DFT results

LDA on r2SCAN+rVV10 geometries gives a shorted MIM capacitor with a wurtzite Al0.67Sc0.33N(0001) dielectric and Mo(110) electrodes (8 cation planes thick, ordered alloy with zigzag chains of the rarer cation, bcc Mo strained to fit the film, abrupt single-domain model, with 2/3 N added for each outermost cation at its top interface, polarized toward the top interface) (remark: not checked against measurements) an electron barrier shift ΔΦe at the upper interface (nonstoichiometric minus stoichiometric) of 0.20 eV.